Task: estimate the r2SCAN result for La4Ni2Sn5 [C2/m].
Answer: energy of formation -0.78 eV/atom

Q: What does r²SCAN+rVV10 give for HfTiBi4 [I422]?
A: The energy of formation is -0.20 eV/atom.

Q: What does r²SCAN+U give for Bi2MnNaO6 [R3]?
A: The energy of formation is -1.53 eV/atom.

Q: What does r2SCAN give for Mg3ScZn8 [R3m]?
A: The energy of formation is -0.22 eV/atom.

Q: What does r2SCAN give for CaY3Ir [P21/m]?
A: The energy of formation is -0.43 eV/atom.

Task: estimate the r²SCAN+rVV10 result for Cl3HgNp [P-1].
Answer: energy of formation -1.86 eV/atom

Q: What does r²SCAN+rVV10 give for C28H26N2O4Ti [C2]?
A: The energy of formation is -0.18 eV/atom.

Task: estimate the r2SCAN result for BCaNRu [P4/nmm].
Answer: energy of formation -0.80 eV/atom

Q: What does r2SCAN give for Al3Cu6Ga [P21/m]?
A: The energy of formation is -0.19 eV/atom.

Task: estimate the r²SCAN+rVV10 result for Hg3BrF [Imm2].
Answer: energy of formation -0.65 eV/atom

Q: What does r2SCAN give for Ag2RhZn5 [I4/mmm]?
A: The energy of formation is -0.19 eV/atom.

Q: What does r2SCAN give for CHf4N3 [R-3m]?
A: The energy of formation is -1.72 eV/atom.

Task: estimate the r2SCAN result for CoMn2Pt [P4/mmm].
Answer: energy of formation -0.43 eV/atom

Task: estimate the r2SCAN result for FeKO8Pt3 [Cm].
Answer: energy of formation -1.02 eV/atom

Q: What does r2SCAN give for AgAuZn2 [Fm-3m]?
A: The energy of formation is -0.16 eV/atom.

Task: estimate the r²SCAN+rVV10 result for IS4U [P-1].
Answer: energy of formation -0.90 eV/atom

Q: What does r²SCAN+rVV10 give for AsBaClYb [R3m]?
A: The energy of formation is -1.92 eV/atom.

Q: What does r2SCAN give for Cs3La3O8Pu [R-3m]?
A: The energy of formation is -2.94 eV/atom.

Q: What does r2SCAN give for As3CSc8Se4 [R-3m]?
A: The energy of formation is -1.64 eV/atom.

Q: What does r2SCAN give for LuO7Si2Y [C2]?
A: The energy of formation is -3.50 eV/atom.

Task: estimate the r2SCAN result for Au3Ga8Mg3 [Immm].
Answer: energy of formation -0.19 eV/atom

Task: estimate the r2SCAN result for La7Y2 [P-62m].
Answer: energy of formation 0.04 eV/atom

Q: What does r2SCAN give for Mo6PbS8 Chevrel phase?
A: The energy of formation is -0.80 eV/atom.

Task: estimate the r2SCAN result for BrNd3S8Si2 [C2/c].
Answer: energy of formation -1.73 eV/atom